{"formula": "ordered BeSe₀.₇₅S₀.₂₅", "sg": "I4mm", "xc": "rVV10", "me* [m_e]": 0.43}
{"formula": "Ta₂CSb", "sg": "P6₃/mmc", "xc": "HSE", "lowest q = 0 optical phonon frequency ν_opt (minus sign if imaginary) [cm-1]": 66.27}
{"formula": "Ga₂AlPSb₂", "sg": "Imm2", "case": "keeping the Ga₂AlPAs₂ lattice", "xc": "OFR2", "theoretical direct gap Eg,dir [eV]": 0.485}
{"formula": "FeRu₂In", "sg": "R3̄m", "xc": "MACE-MPA-0 (machine-learned potential)", "elastic Debye temperature θD [K]": 367.0}